Q: What does HSE06 ΔSCF on r²SCAN+rVV10 geometries give for a surface Hf atom (bonded to 6 O, and to Cl of the adsorbate; 1.9 Å below the adsorbate-free surface's top heavy atom; one of 2 alike) beside intact adsorbed WCl6 on hydroxylated (-111) face of monoclinic-phase HfO2 bearing 2.3 terminal and 2.3 bridging OH groups per square nanometer (θ = 0.76 nm⁻²) (remark: its lab check passed, but had no case like this; at best metastable, as a reacted form is lower; a bond of the surface opens; less sure for a transition metal in a compound)?
A: The Hf 4f7/2 binding energy shift relative to the substrate peak is 0.12 eV.